DFT results

r2SCAN run on PbFeIO6 (P312) finished: spacing between the uppermost valence band and the next one of like spin = 0.00 eV
r2SCAN run on LaMn4P12 (Im-3) finished: C_abs/V of a small sphere in water (400–700 nm) = 6.4 μm²/μm³, C_abs/V of a small sphere in water (700–1350 nm) = 4.2 μm²/μm³
r2SCAN run on Mg3RhAg2 (P-3m1) finished: DOS(EF) = 0.29 per eV per atom
r2SCAN run on silver metagermanate (P212121) finished: effective mass of holes in the b direction = 1.3 mₑ, mh* along a = 1.5 mₑ, mh* along c = 3.1 mₑ
r2SCAN run on Na3ZrV2S6 (C2/m) finished: cell volume per atom = 19 Å³/atom
r2SCAN run on Sr6Au5P (Immm) finished: minimum strontium–phosphorus bond distance d_min = 3.21 angstrom, minimum strontium–gold bond distance d_min = 3.23 angstrom
r2SCAN+U run on BaCaNiF7 (P21/c) finished: Ca NQCC (absolute value) = 2.93 MHz, highest-frequency Ca NQR line = 0.623 MHz, principal component of the electric field gradient at the nickel site = 10.7 ×10²¹ V/m², EFG asymmetry (Ni) = 0.92, Ni NQCC (absolute value) = 41.9 MHz, highest-frequency Ni NQR line = 23.7 MHz
r2SCAN run on V12Au3Ge (Pmmm) finished: cell volume per atom = 14 Å³/atom